Simulation summary

## ordered Cd0.25Zn0.75S (P3m1, No. 156), (10-10) biaxial strain, ε = +1.5%
PET-MAD-S 1.6+D3(BJ) (machine-learned potential) results
energy relative to the unstrained cell: 3.560 meV/atom
mean in-plane stress, positive in tension: 1.815 GPa

## westerveldite (FeAs), (100) biaxial strain, ε = +1.5%
SevenNet-l3i5 (machine-learned potential) results
energy relative to the unstrained cell: 1.464 meV/atom
mean in-plane stress, positive in tension: 1.052 GPa

## YIn4N5 (I4/m), +0.75% biaxial strain in the (001) plane
PET-MAD-S 1.6 (machine-learned potential) results
energy relative to the unstrained cell: 1.286 meV/atom
mean in-plane stress, positive in tension: 2.095 GPa

## C3Si (P-4m2, No. 115), under biaxial strain of +2% in the (001) plane, other dimensions fixed
PET-OMAD-S (machine-learned potential) results
energy relative to the unstrained cell: 11.96 meV/atom
mean in-plane stress, positive in tension: 11.60 GPa

## FeCoPtNi (Pmmm), -1% biaxial strain in the (001) plane
EAM (force field) results
energy relative to the unstrained cell: 0.978 meV/atom
mean in-plane stress, positive in tension: -1.389 GPa

## Al3NPAs (P3m1, No. 156), (0001) biaxial strain, ε = +2%
r²SCAN results
energy relative to the unstrained cell: 8.582 meV/atom
mean in-plane stress, positive in tension: 3.823 GPa

## TiFe2O5 (Cmc21, No. 36), uniaxial strain ε = -3% along [100]
rigid-ion Morse (force field) results
energy relative to the unstrained cell: 7.724 meV/atom
uniaxial stress, positive in tension: -7.514 GPa

## CaCdGeP2 (P63mc), -1% uniaxial strain along [11-20]
PBE results
energy relative to the unstrained cell: 0.585 meV/atom
uniaxial stress, positive in tension: -0.784 GPa

## ordered In0.5Ga0.5N (P3m1, No. 156), uniaxial strain ε = +0.5% along [0001]
PBEsol results
energy relative to the unstrained cell: 0.191 meV/atom
uniaxial stress, positive in tension: 1.323 GPa

## TiSi6C7 (R3m), +1.5% biaxial strain in the (0001) plane, other dimensions held
MACE-MPA-0 (machine-learned potential) results
energy relative to the unstrained cell: 7.977 meV/atom
mean in-plane stress, positive in tension: 7.554 GPa

## Si3Sn (P-4m2), -1.6% biaxial strain in the (001) plane
GFN1-xTB (tight binding) results
energy relative to the unstrained cell: 4.047 meV/atom
mean in-plane stress, positive in tension: -1.730 GPa

## Al2GaN3 (P3m1, No. 156), (10-10) biaxial strain, ε = -0.75%
PBE results
energy relative to the unstrained cell: 1.514 meV/atom
mean in-plane stress, positive in tension: -2.968 GPa

## LiMg2 (P63/mmc), +2% uniaxial strain along [0001]
PBEsol results
energy relative to the unstrained cell: 1.877 meV/atom
uniaxial stress, positive in tension: 1.447 GPa

## ZnCdMg2O4 (P4/mmm, No. 123), (100) biaxial strain, ε = -1%
PBE results
energy relative to the unstrained cell: 1.767 meV/atom
mean in-plane stress, positive in tension: -2.446 GPa

## D022 Al3Ta, uniaxial strain ε = -1% along [001]
PET-OMat-S (machine-learned potential) results
energy relative to the unstrained cell: 1.098 meV/atom
uniaxial stress, positive in tension: -2.310 GPa

## CsK2ScV2O8 (P-3m1), -1% uniaxial strain along [11-20]
PET-OMat-S+D3(BJ) (machine-learned potential) results
energy relative to the unstrained cell: 0.534 meV/atom
uniaxial stress, positive in tension: -1.081 GPa

## ordered Bi2Te1.5Se1.5, 2D sheet, biaxial in-plane strain ε = +1.5%
MACE-MPA-0 (machine-learned potential) results
energy relative to the unstrained cell: 3.085 meV/atom
mean in-plane stress, positive in tension: 0.985 N/m

## Al2YLaO6 (I-42m, No. 121), (001) biaxial strain, ε = +1.6%
PET-OMat-S (machine-learned potential) results
energy relative to the unstrained cell: 5.095 meV/atom
mean in-plane stress, positive in tension: 4.612 GPa

## Ga3AsP2O12 (C2, No. 5), (001) biaxial strain, ε = -0.8%
r²SCAN results
energy relative to the unstrained cell: 0.656 meV/atom
mean in-plane stress, positive in tension: -0.590 GPa

## Sn4SSeTe2 (Pm, No. 6), (001) biaxial strain, ε = +1.6%
r²SCAN results
energy relative to the unstrained cell: 1.981 meV/atom
mean in-plane stress, positive in tension: 0.638 GPa

## Al3GaP3As (R3m, No. 160), +2.4% [0001] uniaxial strain, lateral dimensions fixed
MACE-MPA-0 (machine-learned potential) results
energy relative to the unstrained cell: 6.265 meV/atom
uniaxial stress, positive in tension: 3.862 GPa

## zinc-blende InAs, (001) biaxial strain, ε = -1.6%
PBEsol results
energy relative to the unstrained cell: 3.439 meV/atom
mean in-plane stress, positive in tension: -1.232 GPa

## WTaTiSi6 (P2, No. 3), +3% [001] uniaxial strain, lateral dimensions fixed
PET-OMat-S (machine-learned potential) results
energy relative to the unstrained cell: 13.06 meV/atom
uniaxial stress, positive in tension: 9.441 GPa

## SnZr2SiO8 (I-4m2, No. 119), (001) biaxial strain, ε = +2%
CHGNet 0.3.0+D3(BJ) (machine-learned potential) results
energy relative to the unstrained cell: 8.357 meV/atom
mean in-plane stress, positive in tension: 5.218 GPa

## PtNa2O2 (Immm, No. 71), (001) biaxial strain, ε = +1.2%
PBE results
energy relative to the unstrained cell: 1.869 meV/atom
mean in-plane stress, positive in tension: 1.944 GPa

## ZrI4 (P2/c), +1.2% uniaxial strain along [100]
PET-OMAD-S+D3(BJ) (machine-learned potential) results
energy relative to the unstrained cell: 0.392 meV/atom
uniaxial stress, positive in tension: 0.297 GPa

## Sn5SiGe6 (P31m), +3% shear strain between [1-100] and [11-20]
GFN1-xTB (tight binding) results
energy relative to the unstrained cell: 2.028 meV/atom
shear stress: 0.768 GPa

## SnO, 2D sheet, +2.25% in-plane uniaxial strain perpendicular to the shortest lattice vector, other dimensions fixed
PET-OMat-S (machine-learned potential) results
energy relative to the unstrained cell: 2.085 meV/atom
uniaxial stress, positive in tension: 0.800 N/m

## forsterite (Mg2SiO4) (Pnma, No. 62), +1.5% [100] uniaxial strain, lateral dimensions fixed
rigid-ion Morse (force field) results
energy relative to the unstrained cell: 1.248 meV/atom
uniaxial stress, positive in tension: 2.445 GPa

## tetragonal SrTiO3 (I4/mcm), -0.75% biaxial strain in the (001) plane
rigid-ion Morse (force field) results
remark: doubtful
energy relative to the unstrained cell: 1.095 meV/atom
mean in-plane stress, positive in tension: -1.976 GPa

## Ge2N2O (Cmc21, No. 36), (001) biaxial strain, ε = +0.8%
PBE results
energy relative to the unstrained cell: 1.080 meV/atom
mean in-plane stress, positive in tension: 1.552 GPa

## ordered Hf0.75Zr0.25O2 (C2/m, No. 12), under biaxial strain of -3% in the (001) plane, other dimensions fixed
PET-OMAD-S+D3(BJ) (machine-learned potential) results
energy relative to the unstrained cell: 34.99 meV/atom
mean in-plane stress, positive in tension: -14.74 GPa